Simulation summary

crystal  space group  method  formation energy [eV per atom]
cubic TiRhPtZn intermetallic  #216  r2SCAN meta-GGA  -0.8
tetragonal TaNi4Zn5 intermetallic  #123  r2SCAN meta-GGA  -0.2
C32H18F4  P-1  r²SCAN+rVV10  -0.1
orthorhombic CaFeGaO4 (calcium iron gallium oxide)  #63  r²SCAN+U  -2.3